Simulation summary

Ga3Al2P3As2 (space group R3m); AM05 (remark: doubtful: it includes the strain energy of another functional's geometry); ΔHf: -0.41 eV atom⁻¹
monoclinic Rb2SnGeSbBi (space group Cm, monoclinic); rev-vdW-DF2 (remark: doubtful: it includes the strain energy of another functional's geometry); ΔHf: -0.27 eV atom⁻¹
orthorhombic GaBiS4 (space group Cmmm, orthorhombic); DFT (PBEsol); ΔHf: -0.05 eV atom⁻¹
tetragonal MnAu4 (space group I4/m, tetragonal); BEEF-vdW; ΔHf: -0.09 eV atom⁻¹
tetragonal In2BC2 (space group I4/mmm, tetragonal); PET-OMat-S (machine-learned potential); ΔHf: 0.78 eV atom⁻¹
rhombohedral InAl3BAs5 (space group R3m, rhombohedral); DFT (r2SCAN); ΔHf: -0.30 eV atom⁻¹
cubic HfCu4Zn (space group F-43m, cubic); vdW-DF2; ΔHf: -0.10 eV atom⁻¹
orthorhombic ZrNb3Ti4Ge4 (space group Amm2, orthorhombic); PET-OMat-S (machine-learned potential); ΔHf: -0.57 eV atom⁻¹
γ′-TaCo3; DFT (PBEsol); ΔHf: -0.28 eV atom⁻¹
Ti2RuMoN4 (space group P-6m2); rev-vdW-DF2 (remark: doubtful: it includes the strain energy of another functional's geometry); ΔHf: -0.92 eV atom⁻¹
rhombohedral Ti3N2 (space group R3m, rhombohedral); hybrid DFT (HSE06) (remark: doubtful: it includes the strain energy of another functional's geometry); ΔHf: -1.51 eV atom⁻¹
monoclinic BaSr2Mg2As4 (space group C2/m, monoclinic); PET-OMat-S (machine-learned potential); ΔHf: -0.95 eV atom⁻¹
Sr2Ga3Al (space group P-6m2); DFT-LDA; ΔHf: -0.46 eV atom⁻¹
rhombohedral HgMg5S4Te2 (space group R3, rhombohedral); PET-MAD-S 1.6+D3(BJ) (machine-learned potential); ΔHf: -1.23 eV atom⁻¹
cubic strontium hexafluoroplumbate(IV) (SrPbF6) (space group Fm-3m, cubic); DFT (PBEsol); ΔHf: -2.70 eV atom⁻¹
rhombohedral TlPbTeI (space group R3m, rhombohedral); DFT (PBEsol); ΔHf: -0.52 eV atom⁻¹
tetragonal ScGe2TaO8 (space group I-4, tetragonal); DFT (r2SCAN); ΔHf: -2.61 eV atom⁻¹
rhombohedral Hg3ZnSe4 (space group R3m, rhombohedral); SevenNet-0 (machine-learned potential); ΔHf: -0.32 eV atom⁻¹
orthorhombic WMoCSi (space group Pmm2, orthorhombic); hybrid DFT (HSE06) (remark: doubtful: it includes the strain energy of another functional's geometry); ΔHf: 0.06 eV atom⁻¹
tetragonal Mo2IrZn (space group P4/mmm, tetragonal); DFT (r2SCAN); ΔHf: 0.02 eV atom⁻¹
tetragonal Ca2PdIn (space group P4/mmm, tetragonal); DFT (PBEsol); ΔHf: -0.55 eV atom⁻¹
Al2AsSb (space group Pmm2); optB86b-vdW (remark: doubtful: it includes the strain energy of another functional's geometry); ΔHf: -0.30 eV atom⁻¹
rhombohedral Ti2B (space group R3m, rhombohedral); MS-B86bl (remark: doubtful: it includes the strain energy of another functional's geometry); ΔHf: -0.49 eV atom⁻¹
monoclinic K3GaP2O8 (space group C2/m, monoclinic); DFT (r2SCAN); ΔHf: -2.40 eV atom⁻¹
monoclinic CdMg2Te3 (space group Cc, monoclinic); DFT (PBEsol); ΔHf: -0.68 eV atom⁻¹
trigonal lanthanum oxytelluride (La2O2Te) (space group P-3m1, trigonal); DFT-LDA (remark: doubtful: it includes the strain energy of another functional's geometry); ΔHf: -3.12 eV atom⁻¹
orthorhombic ZrTiNb2N4 (space group Pmm2, orthorhombic); WC (remark: doubtful: it includes the strain energy of another functional's geometry); ΔHf: -1.57 eV atom⁻¹
WSi3C4 (space group Amm2); TM; ΔHf: 0.14 eV atom⁻¹
orthorhombic TiVGe (space group Ima2, orthorhombic); DFT (PBEsol); ΔHf: -0.43 eV atom⁻¹
trigonal K3Ta2AsO9 (space group P-3m1, trigonal); DFT (PBEsol); ΔHf: -2.29 eV atom⁻¹
orthorhombic Ti2GeSi (space group Amm2, orthorhombic); DFT-LDA (remark: doubtful: it includes the strain energy of another functional's geometry); ΔHf: -0.44 eV atom⁻¹
orthorhombic BaCa2S3 (space group Immm, orthorhombic); hybrid DFT (HSE06); ΔHf: -2.16 eV atom⁻¹